| Formula | Symmetry | System | Functional | Remark | Result | experimental value |
|---|---|---|---|---|---|---|
| WCuAl2 | I4/mmm | - | DFT-HSE06 | without LO-TO splitting | top optical phonon 381 cm-1 | - |
| HfMoZrCN2 | Cmcm | at 8 GPa | DFT-r2SCAN | - | density of states within about 0.4 eV of the Fermi level 0.517 states/eV per atom | - |
| GaAl2P2As | I-4m2 | - | DFT-r2SCAN | - | calculated band gap 1.85 eV | - |
| titanium monosilicide | Cmcm | - | rMS-RPBEl | - | energy of formation -0.74 eV/atom | TiSi (Pnma): formation enthalpy -39.2 kcal/mol (298 K) |